Calculated properties

| compound | symmetry | functional | remark | E_form [eV atom⁻¹] |
|---|---|---|---|---|
| Hf2Zr4TiVN4 | Imm2, No. 44 | DFT-HSE06 | - | -1.23 |
| Ti2TaAlC2 | P6_3mc, No. 186 | rev-vdW-DF2 | - | -0.80 |
| Ti3VC2Ge2 | P3m1, No. 156 | DFT (LDA) | - | -0.83 |
| Zr2GaC | R3m, No. 160 | PET-OMat-S (machine-learned potential) | - | -0.76 |
| Ca2Zr2PbGeO10 | P1, No. 1 | DFT-PBEsol | - | -2.58 |
| RbIrS2 | P-3m1 | MS1 | - | -0.62 |
| MgHfSb | P4/nmm, No. 129 | rSCAN | - | -0.51 |
| KSnSb | P3m1, No. 156 | PBEsol+D3 | - | -0.32 |
| GaAlN2 | Pmn2_1, No. 31 | r2SCAN+D4+SOC | doubtful: it includes the strain energy of another functional's geometry | -1.20 |
| Li2Tl2STeSe2 | P1, No. 1 | DFT-HSE06 | - | -0.67 |
| W4Rh | R-3m | MACE-MPA-0 (machine-learned potential) | - | 0.13 |
| Sr2Lu2Cu2SeS5 | Cm, No. 8 | DFT-HSE06 | - | -1.85 |